Computed values

| crystal | case | theory | remark | relative weight of the specified vibration in the band [%] |
|---|---|---|---|---|
| bare Ru(0001) surface | band of the rock of CH3 bonded to C (mixed with the skeletal bend at N bonded to two C and Ru; the 5th highest in wavenumber of 5 such; one mode per cell) at the reacting site after the step SiH3(NiPr2) → SiH3* + NiPr2*, cell area 1.0 nm² | r²SCAN+rVV10 | the product may have lower forms | 59 |